Computed values

Sc₂Ni₆Si [P3̄m1], (0001) facet, 15.9 Å thin film by r2SCAN meta-GGA => mean NN distance 2.348 Å, z_max − z_min of the slab's atomic positions 13.96 Å, min. internuclear distance 2.243 Å
LaNiCuSi₂ [I4̄m2], (100) facet, 4.1 Å thin film by r2SCAN meta-GGA => mean NN distance 2.393 Å, z_max − z_min of the slab's atomic positions 2.506 Å, min. internuclear distance 2.245 Å
CaLaRh₄In₂ [P6̄m2], (112̄0) facet, 4.5 Å thin film by r2SCAN meta-GGA => mean NN distance 2.631 Å, z_max − z_min of the slab's atomic positions 2.874 Å, min. internuclear distance 2.480 Å
Sc₅HfZn₆, slab model of the (010) surface, approx. thickness: 14 Å, orientation: {110} (parent cubic basis), substitution: Y for outermost Sc by GGA-PBEsol => mean NN distance 2.825 Å, thickness between the outermost atoms 12.48 Å, shortest interatomic distance between a substituted site and the remainder of the film 2.872 Å
Ta₂Rh₃ [Fdd2], (010) facet, 13.1 Å thin film by r2SCAN meta-GGA => mean NN distance 2.546 Å, z_max − z_min of the slab's atomic positions 12.16 Å, min. internuclear distance 2.420 Å
BaAg₂Al₂ [I4/mmm], (100) facet, 4.4 Å thin film by r2SCAN meta-GGA => mean NN distance 2.729 Å, z_max − z_min of the slab's atomic positions 2.537 Å, min. internuclear distance 2.541 Å
Ca2MgRh3 [P63/mmc], (10-10) surface, 14.2 Å film by r2SCAN meta-GGA => mean NN distance 2.731 Å, z_max − z_min of the slab's atomic positions 13.00 Å, min. internuclear distance 2.556 Å
SrAg₂Te₂ [C2/c], (001) facet, 10.1 Å thin film by HSE06 hybrid DFT => mean NN distance 2.867 Å, z_max − z_min of the slab's atomic positions 8.035 Å, min. internuclear distance 2.690 Å
ZrAuIn [P63mc], (11-20) surface, 6.9 Å film by r2SCAN meta-GGA => mean NN distance 2.794 Å, z_max − z_min of the slab's atomic positions 5.410 Å, min. internuclear distance 2.752 Å
stibnite Sb₂S₃ [Pnma], ultrathin sheet, thickness 1 layer by r2SCAN+D3(BJ) => mean NN distance 2.491 Å, thickness between the outermost atoms 4.860 Å, lattice parameter a 3.798 Å, cell length b 11.12 Å
RuRh₂Ga₃ [P4/mmm], (110) facet, 8.5 Å thin film by r2SCAN meta-GGA => mean NN distance 2.543 Å, z_max − z_min of the slab's atomic positions 6.536 Å, min. internuclear distance 2.497 Å
BaMg, slab model of the (101) surface, about 12 Å thick, with lanthanum in place of the outermost barium by GGA-PBEsol => mean NN distance 3.449 Å, thickness between the outermost atoms 8.677 Å, shortest interatomic distance between a substituted site and the remainder of the film 3.321 Å
Ni₄Al, slab model of the (001) surface, about 7 Å thick, with gallium in place of the outermost aluminum by GGA-PBEsol => mean NN distance 2.424 Å, thickness between the outermost atoms 5.436 Å, shortest interatomic distance between a substituted site and the remainder of the film 2.462 Å
YAu [Cmcm], (100) facet, 9.2 Å thin film by r2SCAN meta-GGA => mean NN distance 2.944 Å, z_max − z_min of the slab's atomic positions 7.300 Å, min. internuclear distance 2.883 Å
AuIn₈ [I4/mmm], (101) facet, 8.2 Å thin film by GGA-PBEsol => mean NN distance 2.937 Å, z_max − z_min of the slab's atomic positions 6.484 Å, min. internuclear distance 2.837 Å
Ta4WMo5 [P4/mmm], (110) surface, 4.5 Å film by r2SCAN meta-GGA => mean NN distance 2.630 Å, z_max − z_min of the slab's atomic positions 2.148 Å, min. internuclear distance 2.555 Å